Simulation summary

LiCdGaTe3 in Cm
functional: r2SCAN
remark: doubtful
static ε_r: 10.0

Y2Ga2AlN5 in R3m
functional: PET-OMat-S (machine-learned potential)
C44: 20.26 GPa
Poisson's ratio (Hill): 0.344
polycrystalline longitudinal elastic wave velocity v_l: 6.197 km/s
transverse wave speed c_T in a polycrystalline solid: 3.018 km/s
θ_D from elastic constants: 417.4 K

Cs2MgH4 in I4/mmm, -1.6% uniaxial strain along [100]
functional: r2SCAN
calculated band gap: 3.52 eV

SrN3Br in P2_1/m
functional: vdW-DF-cx
calculated band gap: 3.61 eV

CaCo2O6 in P-31m, under uniaxial strain of +1.5% in the [11-20] direction
functional: r²SCAN+rVV10
spin polarization near E_F: -100 %
maximum spin magnetic moment on a single atom: 1.097 Bohr magnetons

HfPbO4 in I-4m2
functional: LDA
remark: doubtful: it includes the strain energy of another functional's geometry
enthalpy of formation: -2.43 eV per atom

CuGaGe in F-43m
functional: r²SCAN+rVV10
enthalpy of formation: 0.02 eV per atom

Zn2AlBiO6 in R3, -2% biaxial strain parallel to (11-20)
functional: r2SCAN
remark: without LO-TO splitting
highest phonon wavenumber at q = 0 (without LO–TO splitting): 654 cm-1

TiTe2 in Fd-3m
functional: mBEEF
electronic DOS in a window of about ±0.4 eV centered on the Fermi energy: 0.430 states/eV per atom

SbAlNP in P222_1
functional: r2SCAN
electronic DOS in a window of about ±0.2 eV centered on the Fermi energy: 0.124 states/eV per atom

SrPt2Al9 in P6/mmm
functional: PET-OMat-S (machine-learned potential)
enthalpy of formation: -0.49 eV per atom

Cu3TaS3Te in R3m, +3.38% shear, axes [0001] and [1-100]
functional: LDA
strain energy: 2.833 meV per atom
σ_shear: 1.303 GPa